{"compound": "Mo(110), with half a layer of O in threefold hollows (2×1)", "system": "surface Mo atom (bonded to 2 O and 10 Mo, and to O of the adsorbate; 1.1 Å below the adsorbate-free surface's top heavy atom) beside reacted dicobalt hexacarbonyl tert-butylacetylene (rearranged), coverage 0.55 per nm²", "method": "PBEsol ΔSCF on r2SCAN+rVV10 geometries", "remark": "its lab check passed, but had no case like this; other products may be lower", "core-level Mo 3d5/2 binding energy (from the Fermi level, calibrated to one measured line) [eV]": 228.36, "core-level Mo 3d5/2 binding-energy shift (relative to the substrate's own line) [eV]": 0.46}